Simulation summary

PtCu2In (#123) by SCAN → calculated bandgap 0.00 eV
ordered Hg0.25Zn0.75Se0.5Te0.5 (#156) by N12 → G_VRH 20.59 GPa, Young's modulus (Voigt–Reuss–Hill average) 54.09 GPa, elastic constant C11 74.05 GPa, elastic constant C12 35.47 GPa, elastic constant C13 29.80 GPa, elastic constant C33 98.02 GPa
K2Na2PbO4 (#12) by DFT-r2SCAN → V/N 16.9 A^3/atom
ordered Cs1.5K0.5AuAs0.5P0.5 (#6), +2% biaxial strain in the (001) plane, other dimensions held by DFT-PBEsol → total energy per atom referenced to zero strain 2.972 meV atom⁻¹, mean in-plane normal stress in the tension-positive convention 0.680 GPa
ordered BiAl0.75Ga0.25O3 (#2) by DFT-PBEsol → conduction-band effective mass 0.51 m0
CaPdN (#123) by rev-vdW-DF2 → N(E) within ~0.2 eV of EF 0.531 states/eV per atom, average vF 4.778 10⁵ m/s
Au2Ag3 (#166) by DFT (LDA) (remark: doubtful: it includes the strain energy of another functional's geometry) → heat of formation 0.00 eV/atom
NaNbSe3 (R-3) by SevenNet-0+D3(BJ) (machine-learned potential) (remark: without LO-TO splitting) → highest Γ-point phonon frequency 248 1/cm